First-principles data

We ran rev-vdW-DF2 on an ordered monolayer of the carboxylic acid C12H22O2 (R-COOH → RCOO* + H*, R = undec-10-enyl, H* on a surface anion) on bare monoclinic HfO2(-111) (4.58 molecules per nm², 2 per cell) (remark: this kind of calculation missed its lab check; such tilts were far too large) and found that its average angle between the molecular tails and the surface normal is 43 deg.
We ran rev-vdW-DF2 on an ordered monolayer of the alcohol C10H5F17O (R-OH → RO* + H*, R = 1H,1H,2H,2H-perfluorodecyl, H* on a surface anion) on adsorbate-free α-Al2O3(0001) (2.04 molecules per nm², 2 per cell) (remark: this kind of calculation missed its lab check; such tilts were far too large; a surface atom has sunk, which raises the work function, and another form may be as low) and found that its average angle between the molecular tails and the surface normal is 55.5 deg.
When an ordered monolayer of the thiol C18H38S (R-SH → RS* + H*, R = octadecyl, H* on a surface anion) on bare wurtzite ZnO(10-10) (3.98 molecules per nm², 2 per cell) is calculated with rev-vdW-DF2 (remark: this kind of calculation missed its lab check; such tilts were far too large), the average angle between the molecular tails and the surface normal is 46 deg.
We ran rev-vdW-DF2 on an ordered monolayer of the phosphonic acid C8H19O3P (R-PO(OH)2 → RPO3H* + H*, R = octyl, H* on a surface anion) on bare rutile TiO2(110) (3.49 molecules per nm², 2 per cell) (remark: this kind of calculation missed its lab check; sensitive to the slab's thickness; such tilts were far too large; protons moved, so the layer isn't quite the equation's product) and found that its average angle between the molecular tails and the surface normal is 52.5 deg.
When an ordered monolayer of the sulfonic acid C4H10O3S (R-SO3H → RSO3* + ½ H2, R = butyl) on clean tungsten (110) surface (4.04 molecules per nm², 2 per cell) is calculated with rev-vdW-DF2 (remark: this kind of calculation missed its lab check; such tilts were far too large), the average angle between the molecular tails and the surface normal is 43 deg.
We ran rev-vdW-DF2 on an ordered monolayer of the alcohol C18H38O (R-OH → RO* + H*, R = octadecyl, H* on a surface anion) on pristine (-111) facet of monoclinic-phase ZrO2 (4.51 molecules per nm², 2 per cell) (remark: this kind of calculation missed its lab check; such tilts were far too large; protons moved, so the layer isn't quite the equation's product) and found that its average angle between the molecular tails and the surface normal is 41.5 deg.
We ran rev-vdW-DF2 on an ordered monolayer of the phosphonic acid C12H11O3P (R-PO(OH)2 → RPO3H* + ½ H2, R = biphenyl-4-yl) on bare Cu(100) (3.94 molecules per nm², 2 per cell) (remark: this kind of calculation missed its lab check; such tilts were far too large) and found that its average angle between the molecular tails and the surface normal is 21 deg.
When an ordered monolayer of the alkyne C12H5F17 (Ge-H* + R-C≡CH → Ge-CH=CHR*, R = 1H,1H,2H,2H-perfluorodecyl) on H-terminated Ge(100)-(2×1) (one H per dimer atom) (3.13 molecules per nm², 2 per cell) is calculated with rev-vdW-DF2 (remark: this kind of calculation missed its lab check; such tilts were far too large), the average angle between the molecular tails and the surface normal is 42.5 deg.
When an ordered monolayer of the thiol C12H26S (R-SH → RS* + ½ H2, R = dodecyl) on clean gold (111) surface (3.92 molecules per nm², 2 per cell) is calculated with rev-vdW-DF2 (remark: this kind of calculation missed its lab check; without the metal adatoms that real thiolates bind; such tilts were far too large; without the herringbone reconstruction), the average angle between the molecular tails and the surface normal is 47 deg.
When an ordered monolayer of the carboxylic acid C5H10O2 (R-COOH → RCOO* + ½ H2, R = butyl) on bare Ta(110) (3.72 molecules per nm², 2 per cell) is calculated with rev-vdW-DF2 (remark: this kind of calculation missed its lab check; such tilts were far too large; a carboxylate has bent over, and binds through its carbon too), the average angle between the molecular tails and the surface normal is 53.5 deg.
When an ordered monolayer of the thiol C8H18S (R-SH → RS* + H*, R = octyl, H* on a surface anion) on bare monoclinic WO3(001) (3.69 molecules per nm², 2 per cell) is calculated with rev-vdW-DF2 (remark: this kind of calculation missed its lab check; such tilts were far too large; protons moved, so the layer isn't quite the equation's product), the average angle between the molecular tails and the surface normal is 49 deg.
When an ordered monolayer of the carboxylic acid C7H6O2 (R-COOH → RCOO* + ½ H2, R = phenyl) on clean molybdenum (110) surface (4.09 molecules per nm², 2 per cell) is calculated with rev-vdW-DF2 (remark: this kind of calculation missed its lab check; such tilts were far too large; a carboxylate has bent over, and binds through its carbon too), the average angle between the molecular tails and the surface normal is 28 deg.
When an ordered monolayer of the phosphonic acid C12H11O3P (R-PO(OH)2 → RPO3H* + ½ H2, R = biphenyl-4-yl) on unfunctionalized TiN(100) (4.48 molecules per nm², 2 per cell) is calculated with rev-vdW-DF2 (remark: this kind of calculation missed its lab check; such tilts were far too large), the average angle between the molecular tails and the surface normal is 29 deg.
When an ordered monolayer of the aminosilane C16H21NSi (O-H* + R-SiMe2(NMe2) → O-SiMe2R* + HNMe2, R = biphenyl-4-yl) on α-quartz SiO2(0001) with a surface concentration of geminal silanols of 9.7 × 10¹⁴ cm⁻² (1.95 molecules per nm², 2 per cell) is calculated with rev-vdW-DF2 (remark: this kind of calculation missed its lab check; such tilts were far too large), the average angle between the molecular tails and the surface normal is 60.5 deg.
We ran rev-vdW-DF2 on an ordered monolayer of the phosphonic acid C11H25O3P (R-PO(OH)2 → RPO3H* + ½ H2, R = undecyl) on clean ruthenium (0001) surface (4.54 molecules per nm², 2 per cell) (remark: this kind of calculation missed its lab check; such tilts were far too large) and found that its average angle between the molecular tails and the surface normal is 39.5 deg.
When an ordered monolayer of the phosphonic acid C12H27O3P (R-PO(OH)2 → RPO3H* + ½ H2, R = dodecyl) on clean silver (111) surface (3.97 molecules per nm², 2 per cell) is calculated with rev-vdW-DF2 (remark: this kind of calculation missed its lab check; such tilts were far too large), the average angle between the molecular tails and the surface normal is 48.5 deg.
We ran rev-vdW-DF2 on an ordered monolayer of the thiol C12H26S (R-SH → RS* + H*, R = dodecyl, H* on a surface anion) on bare rutile SnO2(110) (3.11 molecules per nm², 2 per cell) (remark: this kind of calculation missed its lab check; sensitive to the slab's thickness; such tilts were far too large) and found that its average angle between the molecular tails and the surface normal is 56.5 deg.
When an ordered monolayer of the thiol C12H26S (R-SH → RS* + ½ H2, R = dodecyl) on clean rhodium (111) surface (4.6 molecules per nm², 2 per cell) is calculated with rev-vdW-DF2 (remark: this kind of calculation missed its lab check; such tilts were far too large), the average angle between the molecular tails and the surface normal is 37 deg.
When an ordered monolayer of the alkene C14H28 (Si-H* + R-CH=CH2 → Si-CH2CH2R*, R = dodecyl) on Si(111), with one H on each top Si atom (5.21 molecules per nm², 2 per cell) is calculated with rev-vdW-DF2 (remark: this kind of calculation missed its lab check; such tilts were far too large), the average angle between the molecular tails and the surface normal is 39 deg.
When an ordered monolayer of the carboxylic acid C5H10O2 (R-COOH → RCOO* + H*, R = butyl, H* on a surface anion) on unfunctionalized Cu2O(111) (4.84 molecules per nm², 3 per cell) is calculated with rev-vdW-DF2 (remark: this kind of calculation missed its lab check; such tilts were far too large; a non-stoichiometric surface may be more stable; not every molecule is bonded to the surface; protons moved, so the layer isn't quite the equation's product; includes a rearrangement of the surface), the average angle between the molecular tails and the surface normal is 20.3 deg.